Computed values

When cubic TmNiBi intermetallic [F-43m, #216] is calculated with r²SCAN, the single-axis rms displacement u_rms (Tm, 0 K) is 0.032 Å, the single-axis rms displacement u_rms (Ni, 0 K) is 0.044 Å and the single-axis rms displacement u_rms (Bi, 0 K) is 0.030 Å. We ran r2SCAN+U on monoclinic cesium cobalt fluoride CsCoF3 [C2/m, #12] and found that its single-axis rms displacement u_rms (Cs, 0 K) is 0.044 Å, its single-axis rms displacement u_rms (Co, 0 K) is 0.043 Å and its single-axis rms displacement u_rms (F, 0 K) is 0.067 Å. We ran r²SCAN on cubic Mg4B6O12S [I-43m, #217] and found that its single-axis rms displacement u_rms (Mg, 0 K) is 0.051 Å, its single-axis rms displacement u_rms (B, 0 K) is 0.049 Å, its single-axis rms displacement u_rms (O, 0 K) is 0.051 Å and its single-axis rms displacement u_rms (S, 0 K) is 0.050 Å. We ran r²SCAN on Ag2Ta4O11 [R-3c] and found that its single-axis rms displacement u_rms (Ag, 0 K) is 0.051 Å, its single-axis rms displacement u_rms (Ta, 0 K) is 0.029 Å and its single-axis rms displacement u_rms (O, 0 K) is 0.057 Å. We ran r2SCAN+rVV10 on tetragonal copper indium telluride CuIn5Te8 [P-42m, #111] and found that its single-axis rms displacement u_rms (Cu, 0 K) is 0.056 Å, its single-axis rms displacement u_rms (In, 0 K) is 0.044 Å and its single-axis rms displacement u_rms (Te, 0 K) is 0.043 Å. We ran r²SCAN on rhombohedral ZnGaAsS [R3m, #160] and found that its single-axis rms displacement u_rms (Zn, 0 K) is 0.048 Å, its single-axis rms displacement u_rms (Ga, 0 K) is 0.042 Å, its single-axis rms displacement u_rms (As, 0 K) is 0.040 Å and its single-axis rms displacement u_rms (S, 0 K) is 0.050 Å. We ran r2SCAN+rVV10 on brannerite-type magnesium metavanadate and found that its single-axis rms displacement u_rms (Mg, 0 K) is 0.053 Å, its single-axis rms displacement u_rms (V, 0 K) is 0.040 Å and its single-axis rms displacement u_rms (O, 0 K) is 0.061 Å. When K2CoO2 [P21/c] is calculated with r2SCAN+U, the single-axis rms displacement u_rms (K, 0 K) is 0.062 Å, the single-axis rms displacement u_rms (Co, 0 K) is 0.049 Å and the single-axis rms displacement u_rms (O, 0 K) is 0.070 Å. We ran r²SCAN on rhombohedral magnesium indium nitride MgIn2N2 [R-3m, #166] and found that its single-axis rms displacement u_rms (Mg, 0 K) is 0.056 Å, its single-axis rms displacement u_rms (In, 0 K) is 0.034 Å and its single-axis rms displacement u_rms (N, 0 K) is 0.055 Å. We ran r²SCAN on chalcopyrite zinc tin nitride [I-42d, #122] and found that its single-axis rms displacement u_rms (Zn, 0 K) is 0.041 Å, its single-axis rms displacement u_rms (Sn, 0 K) is 0.032 Å and its single-axis rms displacement u_rms (N, 0 K) is 0.052 Å. When trigonal strontium cadmium antimonide SrCd2Sb2 [P-3m1, #164] is calculated with r2SCAN+rVV10, the single-axis rms displacement u_rms (Sr, 0 K) is 0.047 Å, the single-axis rms displacement u_rms (Cd, 0 K) is 0.046 Å and the single-axis rms displacement u_rms (Sb, 0 K) is 0.041 Å. When sulfohalite (Na6(SO4)2ClF) is calculated with r²SCAN, the single-axis rms displacement u_rms (Na, 0 K) is 0.066 Å, the single-axis rms displacement u_rms (S, 0 K) is 0.043 Å, the single-axis rms displacement u_rms (Cl, 0 K) is 0.061 Å, the single-axis rms displacement u_rms (O, 0 K) is 0.067 Å and the single-axis rms displacement u_rms (F, 0 K) is 0.059 Å. When monoclinic tantalum molybdenum carbide Ta2Mo2C3 [C2/m, #12] is calculated with r²SCAN, the single-axis rms displacement u_rms (Ta, 0 K) is 0.027 Å, the single-axis rms displacement u_rms (Mo, 0 K) is 0.032 Å and the single-axis rms displacement u_rms (C, 0 K) is 0.049 Å. When YPd3S4 [Pm-3n] is calculated with r²SCAN, the single-axis rms displacement u_rms (Y, 0 K) is 0.047 Å, the single-axis rms displacement u_rms (Pd, 0 K) is 0.040 Å and the single-axis rms displacement u_rms (S, 0 K) is 0.049 Å. When monoclinic sodium thallium bromide Na3TlBr6 [P2_1/c, #14] is calculated with r2SCAN+rVV10, the single-axis rms displacement u_rms (Na, 0 K) is 0.085 Å, the single-axis rms displacement u_rms (Tl, 0 K) is 0.040 Å and the single-axis rms displacement u_rms (Br, 0 K) is 0.057 Å. When monoclinic lithium zirconium oxide Li6Zr2O7 [C2/c, #15] is calculated with r²SCAN, the single-axis rms displacement u_rms (Li, 0 K) is 0.085 Å, the single-axis rms displacement u_rms (Zr, 0 K) is 0.033 Å and the single-axis rms displacement u_rms (O, 0 K) is 0.060 Å.